{"formula": "ReO3-type tungsten trioxide", "case": "W 4f core level, reference: tungsten, in space group 229", "xc": "r2SCAN meta-GGA", "binding energy from the valence band top [eV]": 33.27, "binding energy shift [eV]": 1.87, "initial state part of the shift [eV]": 0.79, "screening part of the shift [eV]": 1.09}
{"formula": "rhombohedral MoAlSc2O6", "sg": "R3, rhombohedral", "xc": "r2SCAN+U and HSE06", "remark": "signs depend on the cell's orientation", "piezoelectric strain coefficient (d11) [pC/N]": -0.2, "piezoelectric strain coefficient (d14) [pC/N]": -0.9, "piezoelectric strain coefficient (d15) [pC/N]": -2.3, "piezoelectric strain coefficient (d22) [pC/N]": -1.2, "piezoelectric strain coefficient (d31) [pC/N]": -1.1, "piezoelectric strain coefficient (d33) [pC/N]": 4.6}
{"formula": "BeTe", "sg": "F-43m", "xc": "r2SCAN meta-GGA", "Frohlich binding (hole) [meV]": 14, "Frohlich binding (electron) [meV]": 14}
{"formula": "Cu3TaTe2Se2", "sg": "Cmm2", "xc": "r2SCAN+rVV10", "rms displacement at 298 K (Cu, a) [Å]": 0.115, "rms displacement at 298 K (Cu, b) [Å]": 0.120, "rms displacement at 298 K (Cu, c) [Å]": 0.117, "rms displacement at 298 K (Ta, a) [Å]": 0.079, "rms displacement at 298 K (Ta, b) [Å]": 0.084, "rms displacement at 298 K (Ta, c) [Å]": 0.082}
{"formula": "CaCl2", "sg": "P42/mnm", "case": "electrons", "xc": "HSE06+SOC", "Seebeck coefficient at 300 K (doping 1e+18 per cm³) [μV/K]": -505, "Seebeck coefficient at 300 K (doping 1e+19 per cm³) [μV/K]": -310, "Seebeck coefficient at 300 K (doping 1e+20 per cm³) [μV/K]": -135, "Seebeck coefficient at 300 K (doping 1e+21 per cm³) [μV/K]": -43}
{"formula": "orthorhombic CuYBaSe3", "sg": "Cmcm, orthorhombic", "case": "300 K", "xc": "r2SCAN+rVV10", "median speed (heat carriers along the worst direction) [km/s]": 1.7, "median lifetime (heat carriers along the worst direction) [ps]": 17}
{"formula": "YBiSe3", "sg": "P21/m", "case": "holes", "xc": "HSE06+SOC", "Seebeck coefficient at 300 K (doping 1e+18 per cm³) [μV/K]": 463, "Seebeck coefficient at 300 K (doping 1e+19 per cm³) [μV/K]": 267, "Seebeck coefficient at 300 K (doping 1e+20 per cm³) [μV/K]": 95, "Seebeck coefficient at 300 K (doping 1e+21 per cm³) [μV/K]": 28}
{"formula": "monoclinic barium calcium carbonate (BaCa(CO3)2)", "sg": "P2_1/m, monoclinic", "case": "holes", "xc": "HSE06+SOC", "Seebeck coefficient at 300 K (doping 1e+18 per cm³) [μV/K]": 645, "Seebeck coefficient at 300 K (doping 1e+19 per cm³) [μV/K]": 447, "Seebeck coefficient at 300 K (doping 1e+20 per cm³) [μV/K]": 252, "Seebeck coefficient at 300 K (doping 1e+21 per cm³) [μV/K]": 79}
{"formula": "MgGa2GeN4", "sg": "I-42m", "xc": "r2SCAN meta-GGA", "refractive indices for light polarised (across c)": 2.254, "refractive indices for light polarised (along c)": 2.287}
{"formula": "triclinic bismuth magnesium titanate (Bi2MgTiO6)", "sg": "P1, triclinic", "xc": "r2SCAN meta-GGA", "remark": "signs depend on the cell's orientation", "electrons' part of the Pockels coefficient (r11) [pm/V]": -1.19, "electrons' part of the Pockels coefficient (r22) [pm/V]": -1.11, "electrons' part of the Pockels coefficient (r12) [pm/V]": -0.11, "electrons' part of the Pockels coefficient (r62) [pm/V]": -0.53, "electrons' part of the Pockels coefficient (r51) [pm/V]": 0.60, "electrons' part of the Pockels coefficient (r33) [pm/V]": 0.44}
{"formula": "tetragonal Nb5Ba2O9", "sg": "P4/mmm, tetragonal", "xc": "r2SCAN meta-GGA", "resistivity at 300 K [μΩ cm]": 24.0}
{"formula": "tetragonal GaBe2CuS4", "sg": "I-42m, tetragonal", "case": "holes", "xc": "r2SCAN+SOC", "Seebeck coefficient at 600 K (doping 1e+18 per cm³) [μV/K]": 734, "Seebeck coefficient at 600 K (doping 1e+19 per cm³) [μV/K]": 536, "Seebeck coefficient at 600 K (doping 1e+20 per cm³) [μV/K]": 341, "Seebeck coefficient at 600 K (doping 1e+21 per cm³) [μV/K]": 168}